Calculated properties

- hydroxylated m-HfO2(-111) with terminal and bridging OH coverages of 2.3 and 2.3 nm⁻², C atom (bonded to O and Co; one of 6 alike) of intact adsorbed dicobalt hexacarbonyl tert-butylacetylene, at a coverage of 0.76/nm²: r²SCAN ΔSCF on r²SCAN+rVV10 geometries (remark: its lab check passed, but had no case like this; less sure, as electrons probably drifted into a level that the hole pulls down) C 1s binding energy (referenced to the vacuum level of the adsorbate-free surface, calibrated to one measured line) 293.19 eV
- α-cristobalite SiO2(101) with 4.9 single silanols per nm², C atom (in C6H17HfN2S; bonded to 3 H and N; one of 2 alike) of the adsorbed product of the step O-Hf(NEtMe)3* + H2S → O-Hf(NEtMe)2(SH)* + HNEtMe (earlier: Hf(NEtMe)4 binds at O-H and loses NEtMe as HNEtMe), coverage 0.61 per nm²: HSE06 ΔSCF on r²SCAN+rVV10 geometries (remark: its lab check passed, but had no case like this; the product may have lower forms) C 1s binding energy (referenced to the vacuum level of the adsorbate-free surface, calibrated to one measured line) 290.61 eV
- pristine NiSi(010) in the Pnma setting with b as the smallest lattice parameter, C atom (bonded to H, 2 C and Co, and to Si of the surface) of intact adsorbed CoCp(CO)2, at a coverage of 0.89/nm²: PBEsol ΔSCF on r²SCAN+rVV10 geometries (remark: its lab check passed, but had no case like this; the thin slab distorts; the surface is metastable, as it has a lower form; partly dissociated, with a bond stretched by over 18%) C 1s core-level binding energy (CLBE, Fermi-level reference, aligned to one measured peak) 284.11 eV
- β-Si3N4(0001) with 6.0 NH2 and 6.0 NH per nm², C atom (in a molecule with no bond to the surface; bonded to 2 H, C and Ru; one of 2 alike) of intact adsorbed (2,4-dimethylpentadienyl)(ethylcyclopentadienyl)ruthenium, coverage 0.67 per nm²: r²SCAN ΔSCF on r²SCAN+rVV10 geometries (remark: its lab check passed, but had no case like this) C 1s binding energy (referenced to the vacuum level of the adsorbate-free surface, calibrated to one measured line) 288.34 eV
- (10-10) surface of GaN with one NH2 group bound to each outermost gallium atom and one hydrogen atom to each outermost nitrogen atom, C atom (in C6H18HfN3; bonded to 3 H and N; one of 6 alike) of the adsorbed product of the step N-H* + Hf(NMe2)4 → N-Hf(NMe2)3* + HNMe2, at a coverage of 1.01/nm²: PBEsol ΔSCF on r²SCAN+rVV10 geometries (remark: its lab check passed, but had no case like this; the product may have lower forms) C 1s binding energy (referenced to the vacuum level of the adsorbate-free surface, calibrated to one measured line) 289.34 eV